{"formula": "rock-salt zirconium nitride", "case": "F_i diffusion, path: the lowest for long-range travel", "xc": "RPBE", "remark": "not checked against measurements", "diffusion barrier [eV]": 1.54, "ΔVm (> 0 if the migration barrier rises under compression) [Å3]": 4.2, "strain derivative of the migration barrier for biaxial strain in the (001) plane (tensile positive), minimum over orientations [meV/%]": -385, "highest slope of migration energy vs. tensile biaxial strain in the (001) plane among hop orientations [meV/%]": 47, "min. dE_m/dε over orientations (uniaxial stress ∥ [100], tensile ε > 0) [meV/%]": -158, "maximum strain derivative of the migration barrier over orientations, uniaxial stress along [100] (tensile strain positive) [meV/%]": 197}